Simulation summary

1. bare (100) face of TiN, N atom (in C9H24HfN3; bonded to 2 C and Hf, and to Ti of the surface; one of 2 alike) of the adsorbed product of the step Hf(NEtMe)4 → Hf(NEtMe)3* + NEtMe*, θ = 0.86 nm⁻²: r²SCAN on r²SCAN+rVV10 geometries (remark: the product may have lower forms; the hole is probably overscreened in this small cell) q_Bader(N) with the core hole (hole charge included) -1.22 e, adsorbate Bader electron gain in the core-hole state (overstates charge transfer) 0.63
2. neutral Na atom interacting with a neutral Xe atom in vacuum, collision treated classically, repulsive wall only, lowest state found, as a function of relative translational energy: scalar-relativistic PBE0 (remark: not checked against measurements) diffusion cross-section Q⁽¹⁾ at E = 100 eV 3.91 Å², diffusion cross-section Q⁽¹⁾ at E = 300 eV 2.26 Å², diffusion cross-section Q⁽¹⁾ at E = 1000 eV 1.13 Å²
3. clean m-HfO2(001), surface O atom (bonded to H and 2 Hf; donating an H bond to O; level with the adsorbate-free surface's top heavy atom) beside reacted acetylacetone (enol) (split into C5H7O2 (on Hf) and H (on O)), θ = 0.95 nm⁻²: r²SCAN on r²SCAN+rVV10 geometries (remark: the surface is metastable, as it has a lower form; other products may be lower) initial-state Bader charge of O (no core hole) -1.37 e, q_Bader(O) with the core hole (hole charge included) -0.83 e
4. alpha-quartz silicon(IV) oxide (P3221, #154), selenium incorporated on the oxygen sublattice, total magnetic moment 1 μB for q = -1 and 0 μB for q = -2, metastable configuration at q = -1: HISS (remark: one charge is never the lowest (negative U); this method missed its lab check) trap level Et − Ev (2-/-) 6.13 eV, trap depth Ec − Et (2-/-) 2.84 eV
5. non-crystalline In–Ga–Zn oxide with [In]:[Ga]:[Zn] = 2:1:1, Zn atom (bonded to 4 O; 3.16 Å from the defect) at an O vacancy (charge +2; the missing O was bonded to 2 In and 1 Zn; nearest metals In at 2.2 Å, Zn at 2.4 Å, In at 2.4 Å, In at 3.1 Å and Zn at 3.2 Å): r2SCAN (remark: such values missed their lab check; a learned potential made the glass) ⁶⁷Zn quadrupolar coupling constant C_Q 48.4 MHz, EFG asymmetry parameter η 0.18
6. (B, La)-codoped w-AlN with B on 8.33% and La on 8.33% of cation sites, zero stress, single Al40B4La4N48 SQS, monodomain state: r²SCAN+rVV10 (remark: not checked against measurements) elastic stiffness constant C11 308 GPa, elastic stiffness constant C12 121 GPa, elastic stiffness constant C13 117 GPa, elastic stiffness constant C33 325 GPa, elastic stiffness constant C44 94 GPa
7. gas-phase oxidative addition NbCp(CO)3 + NH3 → NbH(NH2)Cp(CO)3: transition-state theory with Eckart tunneling on r²SCAN-D4//ωB97X-D3(BJ) (remark: the same calculation in ωB97M-V missed its lab check on rates; may be far slower at low pressure) common logarithm of the high-pressure limiting rate coefficient in cm³ molecule⁻¹ s⁻¹ at 100 °C -16.4, common logarithm of the high-pressure limiting rate coefficient in cm³ molecule⁻¹ s⁻¹ at 200 °C -15.9, common logarithm of the high-pressure limiting rate coefficient in cm³ molecule⁻¹ s⁻¹ at 300 °C -15.5, common logarithm of the high-pressure limiting rate coefficient in cm³ molecule⁻¹ s⁻¹ at 400 °C -15.1
8. anatase cell of 8 TiO2 units with 1 of its titanium atoms replaced by hafnium, (001) film at +2% biaxial strain, space group P2, the ideal anatase cell's axes a ≤ b: r²SCAN+rVV10 (remark: not checked against measurements; the cell is polar, so this may be a frozen ferroelectric's response; includes local shifts around the defects) ionic polarization calculated from formal charges 1.9 μC/cm2
9. bare Ru(0001), Si atom (bonded to 4 O) of intact adsorbed Si(OEt)4, coverage 0.99 per nm²: RPBE ΔSCF on r²SCAN+rVV10 geometries (remark: not checked against measurements; the hole is probably overscreened in this small cell) core-level Si 2p3/2 binding-energy shift (relative to Si bonded to 4 O in gaseous Si(OEt)4, after adding the adsorbate-free surface's work function) 0.88 eV
10. Si-O acid hydrolysis of Si(OH)3-OH by H3O⁺(aq), 1 M etchant, 3 more waters treated explicitly, associative channel: DLPNO-CCSD(T)/CBS//B3LYP-D4 plus ωB97M-V/SMD solvation (remark: this method missed its lab check; probably too high, as the hydronium must stay beside the bond) reactant-complex free energy at 25 °C, referenced to the free reactants 33.2 kJ/mol, ΔG at 25 °C from the separated reactants to the first transition state (Si–O bond formation with hydrogen transfer) 72.2 kJ/mol, G_rel of the intermediate (adduct, 25 °C, separated reactants as reference) 64.7 kJ/mol, free energy of the second transition state (Si–O bond breaking and hydrogen transfer) with respect to the isolated reactants at 25 °C 71.3 kJ/mol, relative Gibbs energy of the post-reaction complex (25 °C, separated reactants as zero) 31.7 kJ/mol
11. zincite (zinc monoxide), chromium incorporated on the zinc sublattice, charge +2, spin 1, about C3v symmetry, nucleus: Zn with 4 O at 1.94 to 2.11 Å, 3.27 Å from the atom with the most spin, mean of 9 alike: HSE06 CQ(⁶⁷Zn) 23.9 MHz, EFG asymmetry parameter η 0.12, atomic spin population (Voronoi partitioning) 0.003 electrons, s-orbital spin population in the atom's PAW sphere 0.001 electrons, net p-electron spin within the atom's projector augmented-wave sphere 0.002 electrons
12. PtCaAs (I41md, #109), structure optimized with r2SCAN: LAK + Boltzmann transport with a constant mean free path (remark: the same calculation in r2SCAN missed its lab check; a component's sign depends on the scattering that is assumed; so anisotropic that a polycrystal's value can lie far from the mean) ordinary Hall effect (OHE) coefficient in a weak a-axis magnetic field at 295 K (negative for electrons) 4.70 ×10⁻¹⁰ m³/C, ordinary Hall coefficient R0 in the low-field limit (T = 295 K, H ∥ c, negative for electrons) 1.51 ×10⁻¹⁰ m³/C, direction-averaged ordinary low-field Hall coefficient RH at 295 K (negative for electrons) 3.64 ×10⁻¹⁰ m³/C
13. the Zr adatom on Si-terminated C49 ZrSi2(021), ideal cut: r2SCAN (remark: not checked against measurements; a lower form of the defect may exist; uses lower magnetic states in which it wasn't relaxed; another, rearranged cut of this plane is lower; this ideal face wouldn't be stable in equilibrium) Vineyard hopping prefactor ν, [100] direction 12 THz, magnitude of the imaginary frequency at the saddle point, along [100] 2.3 THz
14. a free-standing (0001) film of 4 cation layers cut from hexagonal (P-3m1) La2O3, indexed on a 3.9 × 3.9 × 6.1 Å cell, at +2% biaxial strain, bare: one-shot HSE06 on r²SCAN+rVV10 orbitals and geometries (remark: not checked against measurements; the k-mesh can miss a band edge) electron affinity from the bulk CBM, averaged over both surfaces 0.65 eV
15. cubic aluminium antimonide, magnesium interstitial: DD-RSH-CAM (remark: the guest may have taken a host atom's site) nearest-neighbour Mg–Sb distance, charge state 0 2.64 Å
16. wolfram (Im-3m, #229), slip by 1/2[1-11] on the (110) plane, stretched by 3% perpendicular to the plane, with the work term for that constant stress included: r2SCAN (remark: not checked against measurements) unstable SFE with out-of-plane relaxation only 1658 mJ/m², fractional slip displacement at the energy maximum, relaxed only along the plane normal 0.5, maximum restoring stress, relaxation along the plane normal only 19.38 GPa
17. ZrO2 (polar orthorhombic, Pca2_1) co-doped with Al on 6.25% and Si on 3.12% of cation sites, with charge-compensating vacancies on 1.56% of the O sublattice, zero external stress, random alloy modelled by one Zr29Al2SiO63 SQS: HSE06 (remark: not checked against measurements; the polar phase is strongly distorted) mean high-frequency relative permittivity 4.54
18. gaseous Pt(acac)⁻, triplet, anion of: (acetylacetonato)platinum: ωB97X-D3(BJ) zero-point energy 3.037 eV
19. C on B's site beside C on N's site in free-standing monolayer h-BN: rev-vdW-DF2 (remark: such values missed their lab check) trap level Et − Ev (0/+) -0.43 eV, (+1/0) transition level referenced to vacuum -6.40 eV
20. gaseous Zr(NMe2)3⁻, singlet, anion of: tris(dimethylamido)zirconium: ωB97X-D3(BJ) (remark: more diffuse functions might bind the anion more) zero-point energy 6.594 eV
21. reaction Rh(acac)(cod)* → Rh(cod)* + acac* on Rh(111) precovered with 0.6 acac per nm², 1.57 nm² cell, acac: acetylacetonate, cod: 1,5-cyclooctadiene: RPBE//rev-vdW-DF2 (remark: DFT didn't follow the whole path; the clean surface's value is doubtful) change in transition-state energy from the clean surface, with both energies relative to the gas 0.30 eV
22. a-InGaZnO4 (6.9 OH/nm²), surface O atom (bonded to Ga and In, and to C of the adsorbate; 2.6 Å below the adsorbate-free surface's top heavy atom) beside intact adsorbed CO, θ = 0.86 nm⁻²: PBEsol ΔSCF on r²SCAN+rVV10 geometries (remark: its lab check passed, but had no case like this; one small patch, and a learned potential made the glass; the surface is metastable, as it has a lower form; at best metastable, as a reacted form is lower; a bond of the surface opens) O 1s core-electron binding energy (CEBE) from the adsorbate-free substrate's vacuum level on a scale anchored to one measured line 536.71 eV, binding energy offset of the oxygen 1s photoemission peak from the substrate's own peak 2.07 eV
23. alpha-Al2O3 (R-3c), Mg on Al's site, charge -1, no free-carrier scattering, 1e20 defects/cm³, averaged over directions: HSE06 (partly with r²SCAN force constants) + T-matrix and Boltzmann transport (remark: the same calculation in r2SCAN missed its lab check on dopants that give free carriers; the defect's scattering is probably a little low) LTC at 300 K with the defect modelled solely by changes in interatomic force constants 35.9 W/(m·K)
24. reactant complex of the gas-phase reaction Ru(C2H5)Cp(CO)2 + SiF(OSiH3)3 → RuCpF(CO)2 + Si(OSiH3)3(CH2CH3), singlet; second reactant: a molecular model of a fluoride; surface modeled: silica: ωB97X-D3(BJ) r(Si–C) for the bond made in the reaction 4.13 Å, Si-C MBO (bond formed on reaction) 0.00
25. copper dialuminide (I4/mcm, #140), random substitution of aluminum by copper, 4% of Al sites, equivalent to 2.9 per 100 total lattice sites: r²SCAN on PBEsol geometries DOS at EF 0.34 states/(eV atom)
26. *AlClI → *AlCl + *I on the Al/Co-terminated CoAl(110) facet: harmonic transition-state theory on r²SCAN+rVV10//rev-vdW-DF2 (remark: the same calculation in rev-vdW-DF2 missed its lab check on barriers; a bond is so stretched that an adsorbate may be little more than its pieces; the slab's lower magnetic state isn't used) log10 k_fwd (s⁻¹) at 200 °C 10.5, log10 k_fwd (s⁻¹) at 300 °C 10.9, log10 k_fwd (s⁻¹) at 400 °C 11.1
27. Si(001)-(2×1):H, neutral S atom on Si's site, 2.36 nm² supercell: r²SCAN+rVV10 (remark: this method missed its lab check) layer-9-to-layer-3 segregation energy, inter-row position, negative values favour segregation 0.16 eV, segregation energy from the ninth to the fourth atomic layer (between the dimer rows), negative if favourable 0.09 eV, segregation energy from layer 9 to layer 4 (beneath a dimer row), negative if favorable 0.03 eV, segregation energy from the ninth to the sixth atomic layer, negative if favourable -0.01 eV, segregation energy from the ninth atomic layer to the top atomic layer, with that site's H gone to the gas as ½ H2 (negative if favourable) -1.24 eV
28. the reaction CH3C(CH2)CH2* → CH3C(CH)CH2* + H* on Al/Ni-terminated NiAl(110): harmonic transition-state theory on rev-vdW-DF2 (remark: this method missed its lab check on barriers) log10 k_fwd (s⁻¹) at 200 °C 5.4, log10 k_fwd (s⁻¹) at 300 °C 6.6, log10 k_fwd (s⁻¹) at 400 °C 7.4, log10 of the backward rate constant in site⁻¹ s⁻¹ at 300 °C and unit coverages 6.9
29. ruthenium monosilicide (Pm-3m, #221), anti-site disordering, chemical long-range order 0.91 on a scale from 0 for random to 1 for ordered, stationary atoms, mean over directions: PBEsol + Kubo-Greenwood (remark: not checked against measurements) ρ_res 113 μΩ-cm
30. gaseous SiF3O, name: trifluorosiloxy radical: B2GP-PLYP-D3(BJ)//ωB97X-D3(BJ) (remark: not checked against measurements) IP_vert 13.74 eV, vertical first electron affinity 3.69 eV, adiabatic electron affinity EA_ad 4.43 eV, first VDE of the corresponding monoanion 5.21 eV
31. D019 Al3Y(0001) with one adsorbed C atom per cell, surface area per cell: 137 Å²: r2SCAN mean Al-C bond length at the interface with the substrate, added-atom bonds only 1.97 Å, mean Y-C bond length at the interface with the substrate, added-atom bonds only 2.48 Å
32. alpha-trisilicon tetranitride (P31c, #159), titanium incorporated on the silicon sublattice, at the 6c position, 4 × N at ⟨d⟩ = 1.74 Å, Δμ = 0 for every species exchanged, relative to its elemental phase: r²SCAN with HSE06 band edges (remark: not checked against measurements) energy of defect formation with the Fermi level at the gap centre -0.03 eV, favoured charge state with the Fermi energy at the middle of the band gap 0.00 e